compound  space group  system  theory  remark  result
zinc-blende GaAs  F-43m  Mn on Ga's site, charge 0, spin 2, about C3v symmetry, nucleus: Ga with 4 As at 2.43 to 2.46 Å, 4.04 Å from the atom with the most spin, mean of 6 alike  DD-PBE0 on HSE06 geometries  the isotropic part lacks core polarization  isotropic hyperfine parameter a(⁶⁹Ga) 20.5 MHz; ⁶⁹Ga anisotropic hyperfine parameter b (A∥ = a + 2b) 0.85 MHz
shorted MIM capacitor with a wurtzite Al0.67Sc0.33N(0001) dielectric and Pd(110) electrodes  -  single-domain ordered-alloy slab with 8 cation planes, minority cations forming zigzag chains, fcc palladium strained to fit the slab, atomically abrupt interfaces  r²SCAN+rVV10  this method missed its lab check; the electrode is strained by up to 5.6%; an electrode reconstructed; includes any change in the interface's bonding  change in electron barrier height on polarisation reversal (pointing away from the electrode minus towards it) 0.78 eV; effective electrode screening length (λ_eff) 0.035 Å
amorphous mixed oxide of indium, gallium and zinc in the atomic proportions 1:3:2  -  Zn atom (bonded to 4 O at 1.94 to 2.06 Å), pristine structure from quench run 8  r²SCAN  such values missed their lab check; a learned potential made the glass  ⁶⁷Zn quadrupole coupling C_Q (eQV_zz/h) -18.5 MHz; electric-field-gradient (EFG) asymmetry η 0.83
hydroxylated α-Al2O3 (0001) facet with bridge-bonded OH at a surface concentration of 15.3/nm²  -  C atom (bonded to H, 2 C and La; one of 15 alike) of intact adsorbed LaCp3, adsorption density 0.73 nm⁻²  r²SCAN ΔSCF on r²SCAN+rVV10 geometries  its lab check passed, but had no case like this; less sure, as electrons probably drifted into a level that the hole pulls down  C 1s core-level binding energy (CLBE, from the surface's pre-adsorption vacuum level, aligned to one measured peak) 288.20 eV
wurtzite AlN  P63mc  Zn on Al's site, charge -1  PBEsol (partly with r²SCAN force constants) + T-matrix  not checked against measurements; the defect's scattering is probably a little low; a charged defect's resonance can depend on the cell's size  lowest frequency of resonant phonon scattering, identified from phase shifts, sharp or broad 4.8 THz
Au_2 on Mo(110)-(2×1)-O (0.5 ML, threefold hollow sites)  -  adsorbed without reacting with the surface  RPBE  the same calculation in r2SCAN+rVV10 missed its lab check  E(heaped or upright) − E(flat-lying) 0.79 eV
O on C's site with added H near the interface of nitrided SiO2 on the polar faces of 4H-SiC  -  3.3 Å from interface 1 into the 4H-SiC, Si-face (0001) 4H-SiC in contact with nitrided SiO2  HSE  one site in one model; not checked against measurements  energy to release H into an interstitial site 4.9 Å into 4H-SiC, Fermi level at the 4H-SiC valence-band maximum -0.78 eV; binding energy (positive if bound) relative to interstitial H 4.9 Å into the 4H-SiC, Fermi level at mid-gap of 4H-SiC 1.95 eV; binding energy of H (positive for bound) referenced to the H interstitial 4.9 Å deep in 4H-SiC, EF at the conduction-band minimum of 4H-SiC 0.68 eV
amorphous InGaZnO4 with 6.9 OH per nm²  -  band of the Si-O stretch of O bonded to Ga and Si (mixed with the Ga-O stretch of O bonded to Ga and Si; one mode per cell) at the reacting site before the step O-SiH3* + H2O → O-SiH2(OH)* + H2 (earlier: SiH3(NiPr2) binds at O-H and loses NiPr2 as HNiPr2), 1.2 nm² cell  GGA-PBEsol  not checked against measurements; one small patch, and a learned potential made the glass; rough, from few k-points  in-plane infrared intensity Ix + Iy per cell 330 km/mol
hydroxylated (0001) slab of wurtzite ZnO (bridging OH: 5.6 nm⁻²)  -  surface O atom (bonded to Zn, and to Sn of the adsorbate; 0.7 Å above the adsorbate-free surface's top heavy atom) beside the adsorbed product of the step O-H* + Sn(tBu)(NMe2)3 → O-Sn(tBu)(NMe2)2* + HNMe2, adsorption density 0.92 nm⁻²  r²SCAN on r²SCAN+rVV10 geometries  the slab has an unscreened polarization field; the product may have lower forms  atoms-in-molecules (AIM) charge on O in the ground state -1.25 e; final-state partial charge on O from Bader analysis, including the charge of the core hole -0.77 e
amorphous In-Zn-O with In:Zn = 1:3  -  O atom (bonded to 1 In and 3 Zn; 3.54 Å from the defect) at an O vacancy holding one H (charge -1; as H on metal; the missing O was bonded to 1 In and 3 Zn; nearest metals In at 1.5 Å, Zn at 1.8 Å, Zn at 1.9 Å, Zn at 2.2 Å and In at 3.3 Å)  r²SCAN  such values missed their lab check; a learned potential made the glass; it may ionize in a larger cell; metals trap two of the electrons, and in HSE06 such forms are almost never as stable as charge +1  ¹⁷O C_Q -1.46 MHz; electric-field-gradient (EFG) asymmetry η 0.48
In2O3(111) (bixbyite, fluorinated, bridging F at 3.4 nm⁻²)  -  Mo atom (in F5Mo; bonded to 5 F, and to O of the surface) of reacted MoF6 (split into F5MoO (with O from the slab, on In) and F (on In)), adsorption density 0.56 nm⁻²  r²SCAN ΔSCF on r²SCAN+rVV10 geometries  not checked against measurements; other products may be lower; less sure for a transition metal in a compound  Mo 3d5/2 CLS in the initial-state approximation, relative to Mo bonded to 6 F in an isolated MoF6 molecule -1.76 eV
interfacial N at coincident Cu(111)/w-AlN(0001) (Al-terminated)  -  one solute atom per 0.72 nm², with AlN strained -2.2% and -2.2% to fit a 13:9 surface-cell match at 13.9° rotation  GGA-PBEsol  not checked against measurements; an idealized interface, with no sites tried inside the AlN  E_seg at the most stable segregation site, relative to an interstitial site in bulk Cu (negative if bound) -1.69 eV
α-cristobalite SiO2(101) with a single-silanol surface concentration of 4.9 × 10¹⁴ cm⁻²  -  reaction O-Si(SiCl3)Cl2* + H2O2 → O-Si(SiCl3)Cl(OOH)* + HCl (co-reactant's ligand exchange; following O-H* + Si2Cl6 → O-Si(SiCl3)Cl2* + HCl; the grafted Si is bonded to one O of the surface; SiCl3 = trichlorosilyl), computational cell spanning 1.63 nm^2  r²SCAN+rVV10  not checked against measurements  adsorption energy E_ads of the reactant (negative = exothermic) -0.72 eV; energy of reaction ΔEr (reactants and products both separated) -0.09 eV; overall reaction energy at the most favourable site found (isolated reactants → isolated products) -0.28 eV; ΔE_rxn from separated reactants to products still adsorbed on the surface -0.51 eV; ΔE_des (gaseous product) 0.42 eV
Ta_Al at the Σ5 (310)[001] STGB of CsCl-type IrAl  -  1 solute atom per 0.85 nm²  RPBE  not checked against measurements  Rice-Wang embrittlement energy per solute atom, signed negative for embrittlers and positive for cohesion enhancers, solute at its lowest-energy site on either fracture surface -0.03 eV
Nb4N3  I4/mmm, no. 139  vacancy-mediated lanthanum diffusion, substitutional on the Nb site, paired with V_Nb  optB86b-vdW on r²SCAN geometries  not checked against measurements  solute–vacancy binding enthalpy at 0 K (positive when the pair is bound) 0.15 eV
shorted capacitor of wurtzite Al0.67Sc0.33N (0001) on Pt(111) and under Au(111)  -  8 cation planes thick, ordered alloy with zigzag chains of the rarer cation, fcc Pt and fcc Au strained to fit the film, abrupt single-domain model, polarized toward the top interface  r²SCAN+rVV10  not checked against measurements  out-of-plane electric field in the film (negative when opposite to the polarization) -1.8 MV/cm
wurtzite GaN  P63mc  Mn on Ga's site next to S on N's site, charge +1, spin 2, about Cs symmetry, nucleus: Mn with 3 N at 1.90 to 1.97 Å and 1 S at 2.34 Å, part of the defect and with the most spin  r²SCAN on HSE06 geometries  -  spin density integrated over the atom's Voronoi cell 3.664 electrons
diffusion of zirconium along the Σ3 (112)[1-10] symmetrical tilt grain boundary in face-centered cubic copper  -  -  r²SCAN  this method missed its lab check  ΔE_sub of Zr relative to the most stable Zr state there 0.00 eV; substitutional zirconium–copper vacancy pair energy relative to the most stable zirconium state there 0.33 eV; relative stability of the Zr interstitial/interstitialcy (energy above the lowest-energy Zr state there) 1.01 eV
clean Rh(111) surface  -  band of the symmetric C-H stretch of CH3 bonded to O (one mode per cell) at the reacting site before the step OMe* → O* + CH3* (earlier: OMe is adsorbed alone), slab model with a cell area of 1.0 nm²  rev-vdW-DF2  not checked against measurements  IR intensity per cell with the field normal to the surface 20 km/mol
SiC  F-43m, no. 216  Al_Si at the Si core of the 30° Shockley partial dislocation, Burgers vector 1/6⟨112⟩, line along ⟨110⟩, glide plane (111), core structure: glide set, with its core atoms paired along the line, one defect per 12.3 Å of line  r²SCAN  this method missed its lab check in Si  defect–dislocation binding energy at midgap EF, q = +1 at the core and q = -1 in the bulk, positive for attraction 0.72 eV; binding energy to the dislocation in charge state -1 (positive = attractive) 0.43 eV
elementary step cyclo[CH(SiI)CHCHCHCH]* → cyclo[CH(Si)CHCHCHCH]* + I* on the Si/Ti-terminated Ti5Si3(0001) surface  -  -  harmonic transition-state theory on optB88-vdW//rev-vdW-DF2  the same calculation in rev-vdW-DF2 missed its lab check on barriers; the program warned about an electronic state; no saddle, as the path falls straight to the products  log₁₀(k_−1/s⁻¹), reverse step, per site with θ = 1 for each reacting adsorbate, T = 300 °C 2.6
AlP:Se (F-43m, [Se] = 1.5×10²¹ cm⁻³, 6.25% of the P sublattice)  -  neutral dopants in a periodic supercell, undoped r2SCAN lattice parameters, without SOC  TASK on r²SCAN geometries  not checked against measurements  EF − EC (undoped host with the same number of electrons in jellium) 0.567 eV
bare Ru(0001)  -  ordered monolayer of the carboxylic acid C7HF5O2 (R-COOH → RCOO* + ½ H2, R = pentafluorophenyl), 3.97 molecules per nm², 2 per cell  optB88-vdW on rev-vdW-DF2 geometries  not checked against measurements; noisy by about 0.05 eV  work function of the unfunctionalized surface 5.32 eV
SnO2 (space group P42/mnm) with 2.08% of the Sn atoms replaced by Pb (5.7×10²⁰ cm⁻³)  -  neutral dopants in a periodic supercell, undoped r2SCAN lattice parameters, without SOC  TASK on r²SCAN geometries  not checked against measurements  number of free carriers per dopant atom in the host bands 0.00
non-crystalline GeSe  -  reaction Ge-Se + NH3 → Ge-NH2 + H-Se of one molecule with one Ge-Se bond, a single typical 2.4 Å bond between the attacked Ge (bound to 4 Se) and the leaving Se (bound to 2 Ge, bond angle 98°)  transition-state theory on r²SCAN+rVV10  not checked against measurements; a learned potential made the glass; other bonds change too; may be several orders of magnitude too high; includes the molecule's move from another atom, where it may react more easily; a higher saddle may lie on the way; no tunnelling or back reaction  base-10 logarithm of the unimolecular rate constant in s⁻¹ for reaction of the pre-reactive complex at 25 °C -8.7
(111) surface of silicon with one H atop every top-layer Si atom  -  etch step F2(g) → F (on a further Si) + F (on the site's own Si), with the surface's Si-Si (the named bond) and Si-Si parted, and Si-H formed (the first reaction of F2 near the Si-Si back bond of (*Si)2SiF2; once the site has reacted with 1 HF), in-plane supercell area: 1.15 nm2  rev-vdW-DF2//r²SCAN+rVV10  not checked against measurements  E_ads before reaction (negative = bound) -0.09 eV; ΔE_rxn (separated reactants → product) -5.91 eV
the reaction CH3O* → HCHO* + H* on Hf/N-terminated HfN(100)  -  -  RPBE//rev-vdW-DF2  -  Ea from the adsorbed reactant 1.52 eV
an As dangling bond (backed by one As, one Ga and one In) with Se in place of the As near the interface of Al2O3 on As-terminated In0.5Ga0.5As(001)  -  1.3 Å into the In0.5Ga0.5As from interface 2, the lower As-terminated (001) face of In0.5Ga0.5As against Al2O3  HSE  one site in one model  M_tot (spin) for charge state 0 0.00 Bohr magnetons; nearest-neighbour distance of the Se atom (Se–As), q = 0 2.464 Å; intrinsic atomic orbital (IAO) partial charge of Se in charge state 0 -0.08 e
dissociation of adsorbed AlH2(CH3) into AlH(CH3)* and H* on Al-terminated NiAl(100)  -  -  optB88-vdW//rev-vdW-DF2  this method puts whole depositions too far uphill  reaction energy at infinite separation of the adsorbed species -0.16 eV
cation-deficient wurtzite Al0.75Sc0.25N with 2.08% of cation sites vacant to compensate Si on 6.25% of cation sites  -  Al32Sc12Si3N48 SQS (one configuration), (0001) film strained biaxially by +2%, homogeneous +P to -P or reverse switching through the layered hexagonal structure  r²SCAN  the same calculation in r2SCAN+rVV10 missed its lab check; real films switch at far lower fields  intrinsic coercive field from max. dE/dP along the path, forward switching 19.5 MV/cm; intrinsic switching field from the maximum slope of the energy path, backward 20.4 MV/cm
amorphous Ta2O5 with 4.7 OH groups per square nanometer  -  reaction O-H* + O-Zr(C5H5)(NMe2)2* → (O)2Zr(C5H5)(NMe2)* + HNMe2 (later ligand exchange; following O-H* + ZrCp(NMe2)3 → O-Zr(C5H5)(NMe2)2* + HNMe2; the grafted Zr is bonded to one O of the surface; one surface proton has also moved), 1.27 nm² simulation cell  ωB97M-V//r²SCAN+rVV10  r2SCAN+rVV10 missed its lab check on barriers; a higher saddle may lie on the way; one patch of a glass that a learned potential made; the forward barrier counts from a state in which a bond has already changed; the saddle covers only a later part of the step; the saddle may be that of another motion; the starting surface has a lower form  activation barrier relative to the start of the reaction pathway 0.13 eV; overall energy barrier including desorption (largest rise from any state to a later one) 1.00 eV
the reaction Mo(NH3)Br* → MoBr* + NH3* on Mo/N-terminated β-Mo2N(001)  -  -  harmonic transition-state theory on RPBE//rev-vdW-DF2  -  log10 of the forward rate coefficient in s⁻¹ at 200 °C 7.5; log10 of the forward rate coefficient in s⁻¹ at 300 °C 8.4; log10 of the forward rate coefficient in s⁻¹ at 400 °C 9.0